DFT results

[r2SCAN] Aurivillius-phase SrBi2Ta2O9 (Cmc21, #36), Au interstitial defect: distance from the Au atom to its nearest neighbour, O (charge +5) = 1.99 Å, distance from the Au atom to its nearest neighbour, O (charge +3) = 1.99 Å, distance from the Au atom to its nearest neighbour, O (charge +1) = 2.00 Å, distance from the Au atom to its nearest neighbour, O (charge -1) = 2.57 Å
[DD-r2SCAN] cubic BAs (F-43m, #216), H interstitial defect, spin magnetic moments of 0 and 1 μB in charge states +1 and 0, respectively: mass-weighted displacement ΔQ between the charge states (+1/0) = 1.47 amu^½ Å, largest displacement of an atom between the charge states (+1/0) = 0.32 Å
[PBEsol (partly with r2SCAN force constants) + T-matrix and Boltzmann transport] GaSb, Mg interstitial defect, charge +2, defect conc. 1E20 cm-3, w/o free-carrier scattering (remark: the same calculation in r2SCAN missed its lab check on dopants that give free carriers; the defect's scattering is probably a little low; the host's gap nearly or wholly closes in this functional): lattice thermal conductivity at 300 K (free paths limited by boundaries to 20 nm) = 3.35 W/(m K), lattice thermal conductivity at 300 K (free paths limited by boundaries to 100 nm) = 7.04 W/(m K), lattice thermal conductivity at 300 K (free paths limited by boundaries to 1000 nm) = 14.6 W/(m K)
[r2SCAN+rVV10] EtOH adsorbed on AlN(0001), with OH on three in four of the top Al atoms and H2O on the rest, adsorbed as the whole molecule, 1.00 per square nanometre (remark: not checked against measurements; the slab has an unscreened polarization field; the surface is metastable, as it has a lower form): adsorption energy (negative if bound) = -0.82 eV
[B3LYP-D4/C-PCM] second transition state in the aqueous cleavage of the Si-Br bond of Si(SiH3)3-Br (a cluster model of silicon after a halogen's etch) by H3PO4, 3 further explicit waters, etchant at 1 mol/L, associative path; at this point: Si-Br breaks and H transfer: Si-Br distance (bond to the leaving group) = 2.979 Å, magnitude of the imaginary frequency = 450 cm-1
[RPBE//rev-vdW-DF2] NH3* + O* → NH2* + OH* on Rh(111) (11.9 O/nm² precoverage), in-plane cell area 1.01 nm² (remark: not checked against measurements): reaction energy (each species adsorbed separately) = 0.93 eV
[HSE06 on r2SCAN geometries] SiC (F-43m, #216), Si-core 90° Shockley partial with Si on the C site,, Burgers vector 1/6⟨112⟩, line along ⟨110⟩, glide plane (111), core structure: glide set, with the double-period reconstruction, one defect per 12.3 Å of line (remark: not checked against measurements): most stable charge state (at the core, Fermi level at mid-gap) = 0.00 e, most stable charge state (in the bulk, Fermi level at mid-gap) = 0.00 e, transition level above the bulk valence band (+2/0, at the core) = 1.06 eV, transition level above the bulk valence band (+1/0, in the bulk) = 0.32 eV
[r2SCAN] amorphous oxide of In and Zn in the atomic ratio 1:1, In atom (bonded to 6 O; to 7 O without the defect; 2.45 Å from the defect) at an O vacancy (charge +2; the missing O was bonded to 2 In and 2 Zn; nearest metals Zn at 2.4 Å, In at 2.5 Å, Zn at 2.7 Å, In at 2.8 Å and Zn at 2.9 Å) (remark: such values missed their lab check, which had only other elements; a learned potential made the glass): quadrupole coupling C_Q of ¹¹⁵In = -168 MHz, field-gradient asymmetry η = 0.30